Simulation summary

O-modified Al(111) (4.8 O nm⁻² added to the bare surface), recoil ejection of Al from the surface, Al given 6.754 eV along the outward surface normal, 8 Al-Al and 2 Al-O bonds to the rest of the surface, Δz = 0.70 Å below the highest atom, 0.83 nm² cell, 0 K, single run / r²SCAN molecular dynamics / mag. moment on the Al (atomic spheres, 66.42 fs): 0.00 μ_B / mag. moment on the Al (atomic spheres, 83.76 fs): 0.06 μ_B / mag. moment on the Al (atomic spheres, 104.76 fs): 0.10 μ_B / mag. moment on the Al (atomic spheres, 128.76 fs): 0.11 μ_B